First-principles data

When a beta-NaFeO2-type LiGaS2(010) slab (d_slab = 7.9 Å) is calculated with GGA-PBEsol, the EA is 3.5 eV.
We ran PW91 on an Al2PAs(11-20) slab (No. 160) (d_slab = 13.8 Å) and found that its EA is 4.5 eV.
When a CdZnSeTe(11-20) slab (No. 160) (d_slab = 6.6 Å) is calculated with GGA-PBE, the EA is 3.9 eV.
We ran LDA on a nanosheet of GeBi2Te4 (No. 166) (1L) and found that its EA is 4.4 eV.
We ran PBE0@PBE on a 3C-SiC(110) slab (7.7 Å thick hydrogen-passivated film) and found that its EA is 2.4 eV.
We ran optB88-vdW on a KVSe2(001) slab (No. 15) (d_slab = 7.8 Å) and found that its EA is 4.0 eV.
We ran HSE06@PBE on a sheet of Sn3TeSe5 (remark: doubtful) and found that its EA is 5.0 eV.
When a sheet of AlIn7Ga4Te2Se10 is calculated with PBE+D4 (remark: doubtful), the EA is 4.2 eV.
When a nanosheet of 1T-HfSe2 (No. 164) (3L) is calculated with PBE+D3(BJ), the EA is 5.1 eV.
When a film with its surfaces parallel to the (110) planes of SiO2 (around 12 angstroms thick, outermost oxygen swapped out for selenium) is calculated with LDA, the EA is 4.3 eV.
We ran PBE+rVV10L on a nanosheet of Bi2Sb2Se3Te3 (No. 6) (1L) (remark: doubtful) and found that its EA is 4.4 eV.
When a GeSiN2O(010) slab (No. 8) (d_slab = 4.5 Å) is calculated with r²SCAN, the EA is 5.4 eV.